DFT results

1. antiperovskite AlLa$_3$N (space group Pm-3m), aluminum-site germanium, 1 in 8: DFT-HSE06 ΔE$_{sub}$ -0.72 eV
2. zinc-blende GaP (space group F-43m): M05-2X calculated largest energy gap near the Fermi level 4.572 eV, calculated highest occupied to lowest unoccupied eigenvalue gap 4.572 eV; vs lab value: band gap 2.26 eV (approximate)
3. orthorhombic Ga$_2$Ru(001) surface (space group Fddd), 6.5 Å film: DFT-HSE06 (remark: doubtful: it includes the strain energy of another functional's geometry) specific surface energy 1.91 J/m^2
4. tetragonal C$_2$CuU (space group P4/nmm): DFT-HSE06 magnetization M 0.31 μB/atom
5. Sr2As (space group I4/mmm), (100) surface, 4.8 Å film: BEEF-vdW (remark: doubtful: it includes the strain energy of another functional's geometry) specific surface energy 0.31 J/m^2
6. monoclinic CoNi$_3$Pd(010) surface (space group Cm), 7.6 Å film: PET-OMat-S (machine-learned potential) specific surface energy 2.10 J/m^2
7. rhombohedral AlAuS$_2$ (space group R-3m): PET-OMat-S+D3(BJ) (machine-learned potential) average volume per atom 19.0 A^3/atom
8. HfTi2VSe8 (space group P2/m): HISS calculated E$_{gap}$ 0.00 eV
9. TiHf2NbC4 (space group R3m), (11-20) surface, 6.4 Å film: DFT-r2SCAN specific surface energy 3.56 J/m^2
10. Fe2Pt3Ni (space group P4/mmm), (110) surface, 3.8 Å film: HSEsol average DOS within approximately ±0.2 eV of the Fermi level 0.322 states/eV per atom, spin polarization near E$_F$ -34.56 %, max. atomic spin moment m$_s$ 3.647 μ_B
11. tetragonal Co$_4$NiSi$_{10}$ (space group I4/mmm), cobalt-site iridium (site 2 of 2), 25% Ir: v2-sregTM average DOS within approximately ±0.4 eV of the Fermi level 0.277 states/eV per atom
12. La4SbSe2S (space group Imma), neutral Sb vacancy, 32-atom cell: DFT-r2SCAN average nearest-neighbor outward relaxation at the defect site -0.025 Å, maximum host-atom displacement Δr$_{max}$ 0.036 Å
13. cubic BBi$_2$Pd$_6$(111) surface (space group Fm-3m), 4.8 Å film: vdW-DF2 WF 4.90 eV
14. monoclinic BrMgSbSe$_2$(110) surface (space group C2/m), 11.3 Å film: TASK IP 5.99 eV
15. hexagonal BaSe$_3$Ta (space group P6$_3$/mmc), barium-site strontium, 1 in 6: DFT-r2SCAN average DOS within approximately ±0.4 eV of the Fermi level 0.356 states/eV per atom
16. cubic MgRhRuZr(110) surface (space group F-43m), 6.7 Å film: DFT-HSE06 (remark: doubtful: it includes the strain energy of another functional's geometry) specific surface energy 2.07 J/m^2